DFT results

According to HSE, the (1 1 0) PdCoAs6 surface in C2/m (8.9 Å thick film) has a calculated band gap of 0.0 eV. At the PBEsol+DMFT level, the (10-10) Zn6Ti2Sc surface in P6/mmm (6.4 Å thick film) shows a calculated band gap of 0.0 eV. At the optPBE-vdW level, the (110) surface of Ti2Ru3Ni2Al3 in P4mm (8.5 Å film) shows a calculated band gap of 0.0 eV. According to HISS+SOC, a 2D form of MoWS3Se in Pmc21 (1L) has a calculated band gap of 2.1 eV. At the PBEsol+DMFT level, the (100) surface of YTiGe in I4/mmm (6.0 Å film) shows a calculated band gap of 0.0 eV. At the r²SCAN+SOC level, the (11-20) InZnMg surface in P-6m2 (13.9 Å thick film) shows a calculated band gap of 0.0 eV. According to HSE, the (11-20) surface of K4ZnSb2 in R-3m (14.8 Å film) has a calculated band gap of 1.0 eV. At the GGA-PBEsol level, the (1 0 0) BaTeSe surface in Imm2 (8.7 Å thick film) shows a calculated band gap of 0.0 eV. According to r²SCAN, stannite SnZnAg2S4 has a calculated band gap of 0.7 eV. According to HSE, TcUC2 in Pnma has a calculated band gap of 0.0 eV. At the MS-PBEl level, the (11-20) HgBeS2 surface in R3m (9.3 Å thick film) shows a calculated band gap of 1.8 eV. At the GGA-PBEsol level, W3V2Ti2 in R-3m shows a calculated band gap of 0.0 eV. At the r²SCAN level, the (11-20) surface of MgPbSnSe3 in P3m1 (6.2 Å film) shows a calculated band gap of 0.7 eV. At the r²SCAN level, the (10-11) SrAs2O6 surface in P63/mcm (7.9 Å thick film) shows a calculated band gap of 3.8 eV. According to HSE12s, IrNb8 in I4/mmm has a calculated band gap of 0.0 eV. At the HSE level, InAl3Zn4Rh4Ir4 in P-42m shows a calculated band gap of 0.0 eV. At the HSE level, Al3Ga2PtSc3 in P-62m shows a calculated band gap of 0.0 eV. According to HSE, AgNa2AsS4 in Pmn21 has a calculated band gap of 2.7 eV. At the HSEsol level, the (0 1 0) Sn5In4 surface in C2/m (9.6 Å thick film) shows a calculated band gap of 0.0 eV. At the GGA-PBEsol level, the (110) surface of Ir8Cu in I4/mmm (17.2 Å film) shows a calculated band gap of 0.0 eV. According to MGGAC, the (0 0 1) CdPb2S3 surface in Immm (12.1 Å thick film) has a calculated band gap of 1.8 eV. At the HSE level, the (1 0 0) Sc4AsTe3 surface in I4/mmm (11.4 Å thick film) shows a calculated band gap of 0.0 eV. At the rev-vdW-DF2 level, a sheet of PtNiS4 in P2/m (2 layers) shows a calculated band gap of 0.0 eV. At the PBEsol+D3 level, MgK2H4 in I4/mmm shows a calculated band gap of 3.3 eV.